Calculated properties

## additional C atom in a-TaC, in one cell, at the highest saddle of the easiest endless path, with nearby atoms C 1.46, Ta 2.01, Ta 2.04, Ta 2.11 Å away
r²SCAN results
remark: a learned potential made the glass; no mode is imaginary here, as the unstable one also moves the host
lowest of the three local vibrational mode (LVM) frequencies of C in the frozen host: 240 cm^-1
frequency of the second-lowest of the three carbon vibrational modes with the host held fixed: 782 cm^-1
wavenumber of the highest of three localised carbon modes in a rigid host: 826 cm^-1

## additional C atom in a-Ru₇₀Ta₃₀, in one cell, at the most stable site, with nearby atoms Ru 1.98, Ru 2.01, Ru 2.12, Ru 2.14, Ta 2.15, Ta 2.31 Å away
r²SCAN results
remark: a learned potential made the glass
lowest of the three local vibrational mode (LVM) frequencies of C in the frozen host: 423 cm^-1
frequency of the second-lowest of the three carbon vibrational modes with the host held fixed: 593 cm^-1
wavenumber of the highest of three localised carbon modes in a rigid host: 702 cm^-1